Calculated properties

Task: estimate the r²SCAN result for SnTi4N2O in P-6m2, #187.
Answer: DOS near EF (about ±0.2 eV) 0.525 states/eV per atom

Q: What does BEEF-vdW give for Hf4NiGe4 in C2/m?
A: The DOS near EF (about ±0.2 eV) is 0.501 states/eV per atom.

Task: estimate the MGGAC result for Ga2Au2Sb in P63/mmc, #194.
Answer: DOS near EF (about ±0.2 eV) 0.328 states/eV per atom

Task: estimate the OFR2 result for the Ni2Ir (001) surface in I4/mmm, #139 (5.1 Å film) (remark: doubtful).
Answer: DOS near EF (about ±0.2 eV) 1.942 states/eV per atom

Task: estimate the r²SCAN result for Ir3Fe2 in R-3m, #166.
Answer: DOS near EF (about ±0.2 eV) 0.905 states/eV per atom, DOS spin polarization near EF -20.14 % and highest spin moment of any atom 3.078 μ_B

Q: What does r²SCAN give for the (101) surface of Nb3Pd2 in I4/mmm (5.5 Å film)?
A: The DOS near EF (about ±0.2 eV) is 0.997 states/eV per atom.

Task: estimate the GGA-PBEsol result for NiIrSi in F-43m, #216.
Answer: DOS near EF (about ±0.2 eV) 0.410 states/eV per atom, avg. Fermi velocity vF 7.076 10⁵ m/s, Hill-averaged shear modulus GH 82.36 GPa, Young's modulus (Voigt–Reuss–Hill average) 221.0 GPa, single-crystal elastic constant C11 376.1 GPa and single-crystal elastic constant C12 161.3 GPa

Task: estimate the HSE12s result for an atomically thin sheet of Ti2TaHfSe8 in Cm, #8 (1 layer).
Answer: DOS near EF (about ±0.2 eV) 0.283 states/eV per atom

Task: estimate the LDA result for Ga2Y2Mg in P4/mbm, #127.
Answer: DOS near EF (about ±0.2 eV) 0.740 states/eV per atom

Q: What does r2SCAN+SOC give for the (110) surface of Mg3IrAu2 in P4/mmm (13.4 Å film)?
A: The DOS near EF (about ±0.2 eV) is 0.385 states/eV per atom.

Q: What does TM give for Co2Ir in C2/m, #12?
A: The DOS near EF (about ±0.2 eV) is 1.096 states/eV per atom, the DOS spin polarization near EF is -19.48 % and the highest spin moment of any atom is 1.830 μ_B.

Q: What does PBEsol+D3 give for GeP (germanium phosphide) in R3m, #160?
A: The DOS near EF (about ±0.2 eV) is 0.052 states/eV per atom.

Q: What does HISS give for the InPd2Ti2 (100) surface in P4/mbm, #127 (7.4 Å film)?
A: The DOS near EF (about ±0.2 eV) is 0.593 states/eV per atom.

Task: estimate the r2SCAN+D3(BJ)-ATM result for AgYLaCa in P4mm, #99.
Answer: DOS near EF (about ±0.2 eV) 1.239 states/eV per atom

Task: estimate the r²SCAN result for ordered GaAs0.5Sb0.5 in P21, #4.
Answer: DOS near EF (about ±0.2 eV) 0.362 states/eV per atom

Q: What does HISS give for the Al2PdPt8 (100) surface in C2/m, #12 (13.3 Å film)?
A: The DOS near EF (about ±0.2 eV) is 0.400 states/eV per atom.

Q: What does GGA-PBEsol give for the (001) surface of Mg8Rh2Au in C2/m (12.4 Å film) (remark: doubtful)?
A: The DOS near EF (about ±0.2 eV) is 0.363 states/eV per atom.

Task: estimate the MGGAC result for the Rh2ScSi2 (100) surface in I4/mmm, #139 (7.9 Å film).
Answer: DOS near EF (about ±0.2 eV) 0.476 states/eV per atom

Task: estimate the HSEsol result for AlTi3O in Cmcm, #63.
Answer: DOS near EF (about ±0.2 eV) 0.395 states/eV per atom

Q: What does GGA-PBEsol give for the (110) surface of BaAg2Sb2 in P4/nmm (7.2 Å film)?
A: The DOS near EF (about ±0.2 eV) is 0.532 states/eV per atom.

Task: estimate the TASK result for ordered Ta0.8Nb0.2Mo in P4/mmm, #123.
Answer: DOS near EF (about ±0.2 eV) 0.641 states/eV per atom

Q: What does r²SCAN give for a slab cut parallel to the (10-10) plane of InRuSc (about 11 Å thick (on the ordered crystal's own axes))?
A: The DOS near EF (about ±0.2 eV) is 0.707 states/eV per atom.

Task: estimate the LDA result for the Zn3Ca2Ge (110) surface in Pmc21, #26 (7.6 Å film).
Answer: DOS near EF (about ±0.2 eV) 0.596 states/eV per atom

Task: estimate the GGA-PBEsol result for the InPt2Ca2 (010) surface in C2/c, #15 (5.6 Å film).
Answer: DOS near EF (about ±0.2 eV) 0.434 states/eV per atom

Q: What does GGA-PBEsol give for the BiCdSb (11-20) surface in P3m1, #156 (6.4 Å film)?
A: The DOS near EF (about ±0.2 eV) is 0.228 states/eV per atom.

Q: What does LDA give for the NiCo3 (111) surface in Pm-3m, #221 (6.0 Å film) (remark: doubtful)?
A: The DOS near EF (about ±0.2 eV) is 1.341 states/eV per atom and the DOS spin polarization near EF is -62.76 %.

Q: What does GGA-PBEsol give for the SnNi3 (0001) surface in P63/mmc, #194 (8.4 Å film) (remark: doubtful: the average over energy may be far from the value at the Fermi level itself, and can even change the other way)?
A: The DOS near EF (about ±0.2 eV) is 1.202 states/eV per atom.

Task: estimate the GGA-PBEsol result for a slab cut parallel to the (001) plane of Cu5Ag4 (about 12 Å thick ({531} on the underlying cubic axes)).
Answer: DOS near EF (about ±0.2 eV) 0.299 states/eV per atom

Task: estimate the HLE17 result for the Ga2PdSr (11-20) surface in R-3m, #166 (10.8 Å film).
Answer: DOS near EF (about ±0.2 eV) 0.774 states/eV per atom

Task: estimate the SCAN+rVV10 result for Pt2Sc3 in P-3m1, #164.
Answer: DOS near EF (about ±0.2 eV) 0.498 states/eV per atom

Q: What does SOGGA give for the Cu3AuPd2 (110) surface in P4/mmm, #123 (8.6 Å film)?
A: The DOS near EF (about ±0.2 eV) is 0.329 states/eV per atom.

Task: estimate the HSE06 result for the Ni8Co4Fe (100) surface in C2/m, #12 (7.8 Å film).
Answer: DOS near EF (about ±0.2 eV) 0.178 states/eV per atom, DOS spin polarization near EF 25.16 % and highest spin moment of any atom 3.340 μ_B